{"compound": "Al3 Ga1 P4", "space_group": "P-43m", "system": "palladium in an interstitial position (Pd_i), ordered alloy", "method": "r2SCAN", "remark": "this charge state isn't settled", "Bader charge on Pd for defect charge state q = +2 [e]": -0.16}
{"compound": "La-substituted ZnO in the rocksalt structure (cation-site occupancy: 8.33% La, 4.17% compensating vacancies)", "system": "no applied stress, one SQS realization with cell contents Zn42La4O48", "method": "LDA", "remark": "the same calculation in HSE06 missed its lab check", "calculated band-gap energy (counting any defect levels) [eV]": 1.5}
{"compound": "Cu(cyclo[CCHCHCHCH])(P(CH3)3) adsorbed on Al/Cu-terminated η2-CuAl(001) (axes b < c < a)", "method": "rev-vdW-DF2", "q_Bader(ads) [e]": -1.29, "ΔΦ (after minus before adsorption) at one adsorbate per 1.48 nm² [eV]": -0.67, "top harmonic vibrational frequency of the adsorbed species [1/cm]": 3116}
{"compound": "initially bare monoclinic HfO2(-111), then modified (O replaced by 2 F: 10.7 per nm²)", "system": "recoil ejection of HfF5 from the surface, kick along the outward normal to the group HfF5 as a whole with ligands that it shared with its neighbours, which has 2 Hf-F and 3 F-Hf bonds to the surface and whose Hf lies 1.89 Å below the highest atom, 1.31 nm² cell at 0 K", "method": "r2SCAN molecular dynamics", "remark": "not checked against measurements; may be off, as the trajectory didn't conserve energy well; the threshold for a recoil of one of its atoms alone could be quite different", "critical recoil energy for the Hf to be ejected as HfF4 [eV]": 8.52}